Calculated properties

[r²SCAN] tetragonal ScMn4Ga8 [I4/mmm]: resistivity times mean free path along worst axis = 16.6 ×10⁻¹⁶ Ω m², spin polarisation of current = 13 %
[r²SCAN] orthorhombic CaY3Au2 [Pmc2_1]: reflectance (450 nm) = 42 %, reflectance (550 nm) = 47 %, reflectance (633 nm) = 52 %, reflectance (650 nm) = 53 %
[r²SCAN] cubic CaIrF6 [Fm-3m]: gap slope with pressure = -16.3 meV/GPa, calculated gap slope with log volume = 1.01 eV, calculated least direct gap slope with log volume = 0.99 eV, log moment slope with log volume = 0.03, hydrostatic bulk modulus = 62.1 GPa
[r²SCAN] tetragonal Hf4Ir3Zn [I4/mmm]: states at the Fermi level = 0.43 per eV per atom
[r²SCAN+rVV10] monoclinic C5H6OS [P2_1/c]: mean Bader charge (C) = 0.10 e, mean Bader charge (H) = 0.07 e, mean Bader charge (O) = -1.16 e, mean Bader charge (S) = 0.24 e
[r²SCAN] SnGe2O4 [P42/mbc]: shear modulus = 28.5 GPa, Young's modulus = 75.7 GPa, Poisson ratio = 0.33, density = 5.16 g/cm³, hydrostatic bulk modulus = 72.5 GPa, universal anisotropy index = 6.4
[r²SCAN] monoclinic Mn3CoP4 [Pm]: volume = 12.1 Å³/atom
[r²SCAN] monoclinic Cs3EuF7 [Cm]: formation energy = -3.08 eV/atom